DFT results

SG4 gives Mg3Cd2ZnSe6 (P3m1) a formation energy of -0.84 eV/atom.
GGA-PBEsol gives P1 Ru6 Zn5 (Immm) a formation energy of -0.05 eV/atom.
LAK gives HfRh5 (Cmmm) (remark: doubtful: it includes the strain energy of another functional's geometry) a formation energy of -0.46 eV/atom.
PET-OMat-S (machine-learned potential) gives MoMn3B4 (Pm) a formation energy of -0.48 eV/atom.
r²SCAN gives MgHg2Zn2Te5 (R3m) (R3m order with 36% unlike pairs) a formation energy of -0.49 eV/atom.
rSCAN gives MoFeIrGe (F-43m) (remark: not the ground state) a formation energy of -0.09 eV/atom.
r²SCAN predicts that Au3 Ba2 Se2 Te2 (I4/mmm) has a formation energy of -0.80 eV/atom.
r2SCAN+rVV10 gives Mo2 Re2 S1 Se7 (Cm) (remark: doubtful: it includes the strain energy of another functional's geometry) a formation energy of -0.52 eV/atom.
MACE-MPA-0 (machine-learned potential) gives ScGa2YN4 (Pmm2) a formation energy of -0.92 eV/atom.
MS-B86bl gives Pd4 Ru1 Ta1 (F-43m) a formation energy of 0.12 eV/atom.
HSE gives Cd1 Cu2 Sn1 Te4 (P1) (remark: doubtful: it includes the strain energy of another functional's geometry) a formation energy of -0.27 eV/atom.
r2SCAN+rVV10 predicts that Ru3PtNiAl5 (P4mm) has a formation energy of -0.82 eV/atom.
PET-OMAD-S (machine-learned potential) predicts that Y2Pt3PdSn2 (P3m1) has a formation energy of -1.00 eV/atom.
SCAN predicts that Ga1 Mn1 O3 (P6₃/mmc) (remark: doubtful: it includes the strain energy of another functional's geometry) has a formation energy of -2.01 eV/atom.
PET-OMAD-S (machine-learned potential) predicts that As2 In7 P1 Sb4 (R3m) has a formation energy of -0.10 eV/atom.
PET-OMat-S (machine-learned potential) predicts that Co4 Ga3 Ni1 (P4/mmm) has a formation energy of -0.15 eV/atom.